Calculated properties

When YN (yttrium mononitride) in F-43m is calculated with r²SCAN, the ΔH<sub>f</sub> is -1.7 eV/atom. Experiment gives YN (fcc, Fm-3m) a formation enthalpy of -71.5 kcal/mol (298 K). We ran r²SCAN on Lu<sub>2</sub>Re<sub>3</sub>Si<sub>5</sub> in P4/mnc and found that its ΔH<sub>f</sub> is -0.6 eV/atom. When Pd6Au5Bi in Immm is calculated with r²SCAN, the ΔH<sub>f</sub> is -0.2 eV/atom. When ScMg5Pd6 in P2/m is calculated with r²SCAN, the ΔH<sub>f</sub> is -0.8 eV/atom. When CaFe2O4-type BaEr<sub>2</sub>O<sub>4</sub> is calculated with HSE, the ΔH<sub>f</sub> is -3.5 eV/atom. When CePtCuGe<sub>2</sub> in P4/nmm is calculated with r2SCAN+rVV10, the ΔH<sub>f</sub> is -0.8 eV/atom. When Hf<sub>2</sub>Ru<sub>12</sub>P<sub>7</sub> in P-6 is calculated with r²SCAN, the ΔH<sub>f</sub> is -0.8 eV/atom. We ran r2SCANh on Y<sub>8</sub>MgSc<sub>18</sub>N<sub>27</sub> in P-3m1 and found that its ΔH<sub>f</sub> is -2.0 eV/atom. We ran r2SCAN+rVV10 on SrBi2O6 in P-31m and found that its ΔH<sub>f</sub> is -1.5 eV/atom. We ran r²SCAN on A15 V<sub>3</sub>Co and found that its ΔH<sub>f</sub> is -0.2 eV/atom. We ran r²SCAN on Y<sub>2</sub>AgTl in Fm-3m and found that its ΔH<sub>f</sub> is -0.4 eV/atom. When L21 Ni<sub>2</sub>CuSn is calculated with r²SCAN, the ΔH<sub>f</sub> is -0.1 eV/atom.